Computed values

formula & system & functional & remark & result \\
\hline
reaction Ti(N(CH3)2)2Cl2* + SiH3* → Ti(N(CH3)2)2Cl* + SiH3Cl* on Si-terminated C54-TiSi2(111) & - & harmonic transition-state theory on rev-vdW-DF2 & this method missed its lab check on barriers; a pose with a barely broken bond is lower & log10 of the backward rate constant in site⁻¹ s⁻¹ at 300 °C and unit coverages 7.9 \\
elementary step hfac* + CH$_3$OH* → H(hfac)* + CH$_3$O* over Ru(0001) & Hhfac: hexafluoroacetylacetone (enol), hfac: hexafluoroacetylacetonate & harmonic transition-state theory on rev-vdW-DF2 & this method missed its lab check on barriers & log10 of the backward rate constant in site⁻¹ s⁻¹ at 300 °C and unit coverages 10.9 \\
the reaction cyclo[CH(SiI)CHCHCHCH]* → (Cp)* + SiI* on Sc/Si-terminated ScSi(010) (axes c < a < b) & - & harmonic transition-state theory on optB88-vdW//rev-vdW-DF2 & the same calculation in rev-vdW-DF2 missed its lab check on barriers; the program warned about an electronic state; the path may rise further; a lower path, on which other bonds change too, may exist; the barrier may be far too high, as the path may not begin at the reactant's lowest pose; only an estimate, as no saddle converged & log10 of the backward rate constant in site⁻¹ s⁻¹ at 300 °C and unit coverages -12.3 \\
the reaction SiCl4* → SiCl3* + Cl* on Ir(111) & - & harmonic transition-state theory on RPBE//rev-vdW-DF2 & the saddle is mainly another motion than the bond's breaking & log10 of the backward rate constant in site⁻¹ s⁻¹ at 300 °C and unit coverages -4.2; log10 of the reaction probability per gas-surface collision at 300 °C -16.7 \\
Cu(acac)2(ad) + O(ad) → Cu(CH$_3$C(O)CHC(CH$_2$)O)(acac)(ad) + OH(ad) on the (111) face of copper & acac: acetylacetonate & harmonic transition-state theory on RPBE//rev-vdW-DF2 & the barrier may be too low, as DFT didn't follow the whole path & log10 of the backward rate constant in site⁻¹ s⁻¹ at 300 °C and unit coverages 8.5 \\
Ni(CO)$_4$_ads → Ni(CO)$_3$_ads + CO_ads on the Ni/Si-terminated (111) face of NiSi (areal density of preadsorbed Si = 5.2 nm⁻²) & slab area 1.16 × 10⁻¹⁴ cm² per cell & harmonic transition-state theory on r2SCAN+rVV10//rev-vdW-DF2 & the same calculation in rev-vdW-DF2 missed its lab check on clean surfaces' barriers; the barrier may be far too high, as the top wasn't joined to the reactant; no saddle, as the path falls straight to the products & log10 of the backward rate constant in site⁻¹ s⁻¹ at 300 °C and unit coverages 0.9; log10 of the reaction probability per gas-surface collision at 300 °C -1.4 \\
surface reaction CH$_2$OH_ads → CH$_2$_ads + OH_ads on tetragonal WSi$_2$(112), Si termination & - & harmonic transition-state theory on rev-vdW-DF2 & this method missed its lab check on barriers; the surface itself rearranges & log10 of the backward rate constant in site⁻¹ s⁻¹ at 300 °C and unit coverages -7.7 \\
the reaction Mo(C6H6)(CO)* → Mo(C6H6)* + CO* on Mo(110) precovered with 8.0 O per nm² & 1.12 nm² cell & harmonic transition-state theory on RPBE//rev-vdW-DF2 & the barrier may be too high, as the path starts above the reactants' lowest state; the layer rearranges into a higher form than its reference, and a lower one may exist & log10 of the backward rate constant in site⁻¹ s⁻¹ at 300 °C and unit coverages 5.3 \\
surface reaction Mo(NH$_2$)(CO)$_3$(ads) → Mo(NH$_2$)(CO)$_2$(ads) + CO(ads) on Mo/N-terminated β-Mo$_2$N(001) & - & harmonic transition-state theory on r2SCAN+rVV10//rev-vdW-DF2 & the same calculation in rev-vdW-DF2 missed its lab check on barriers; the surface itself rearranges & log10 of the backward rate constant in site⁻¹ s⁻¹ at 300 °C and unit coverages 3.0 \\
*SiFI2 → *SiI2 + *F on NbSi2(10-12) (Si-terminated) & - & harmonic transition-state theory on optB88-vdW//rev-vdW-DF2 & the same calculation in rev-vdW-DF2 missed its lab check on barriers; the surface itself rearranges & log10 of the backward rate constant in site⁻¹ s⁻¹ at 300 °C and unit coverages 9.1 \\
reaction Si2H6* → SiH3SiH2* + H* on Si-terminated CoSi2(111) precovered with 5.4 SiCl per nm² & slab area 1.12 × 10⁻¹⁴ cm² per cell & harmonic transition-state theory on RPBE//rev-vdW-DF2 & - & log10 of the backward rate constant in site⁻¹ s⁻¹ at 300 °C and unit coverages 3.2; common logarithm of the reaction probability per surface collision from the gas phase at 300 °C, layer blocking not included -14.1 \\
*Si$_2$H$_6$ → *SiH$_3$SiH$_2$ + *H on Mo$_5$Si$_3$(110) (Si-terminated) & - & harmonic transition-state theory on r2SCAN+rVV10//rev-vdW-DF2 & the same calculation in rev-vdW-DF2 missed its lab check on barriers; it probably has a faster way to split; no saddle, as the path falls straight to the products; a reactant or product has no intact minimum & log10 of the backward rate constant in site⁻¹ s⁻¹ at 300 °C and unit coverages 5.4 \\
HCO* ⟶ CH* + O* at the Si-terminated (011) facet of PtSi (lattice constants b < a < c) & - & harmonic transition-state theory on RPBE//rev-vdW-DF2 & the surface itself rearranges & log10 of the backward rate constant in site⁻¹ s⁻¹ at 300 °C and unit coverages 4.3 \\
the reaction TiI3* → TiI2* + I* on Si/Ti-terminated Ti5Si3(0001) & - & harmonic transition-state theory on RPBE//rev-vdW-DF2 & its magnetic state may differ from rev-vdW-DF2's; the program warned about an electronic state; the saddle is mainly another motion than the bond's breaking & log10 of the backward rate constant in site⁻¹ s⁻¹ at 300 °C and unit coverages 7.5 \\
CN_ad → C$_{ad}$ + N_ad on Co/Si-terminated CoSi(100) & - & harmonic transition-state theory on rev-vdW-DF2 & this method missed its lab check on barriers; the surface itself rearranges & log10 of the backward rate constant in site⁻¹ s⁻¹ at 300 °C and unit coverages 2.7 \\
reaction Rh(C2H4)2(acac)* + O* → Rh(C2H4)2* + CH3C(O)2CHC(CH3)O* on Rh(211) & acac: acetylacetonate & harmonic transition-state theory on r2SCAN+rVV10//rev-vdW-DF2 & the same calculation in rev-vdW-DF2 missed its lab check on barriers; a pose with a barely broken bond is lower; only an estimate, as no saddle converged; the slab's lower magnetic state isn't used & log10 of the backward rate constant in site⁻¹ s⁻¹ at 300 °C and unit coverages 3.1 \\